{"formula": "TaRh", "sg": "P4/nmm", "xc": "r2SCAN-L", "formation energy [eV per atom]": -0.40}
{"formula": "LaAlWO6", "sg": "P312", "case": "titanium incorporated on the lanthanum sublattice, 1 of 6 replaced", "xc": "HSE06 hybrid DFT", "substitution energy [eV]": 3.85}
{"formula": "BaY3Ru", "sg": "Pmma", "case": "(001) surface, 19.9 Å film", "xc": "HSE06 hybrid DFT", "density of states within about 0.2 eV of the Fermi level [states/eV per atom]": 0.848}
{"formula": "Nb6AlGa", "sg": "Pm-3", "xc": "PET-MAD-S 1.6 (machine-learned potential)", "energy of mixing from Nb3Al and Nb3Ga in the Pm-3n structure [meV/atom]": 0.135}